Fe_i in trigonal tellurium (P3121) was studied in DD-RSH-CAM (remark: this charge state isn't settled), where its nearest-neighbour Fe–Te distance, charge state +2 equals 2.74 Å.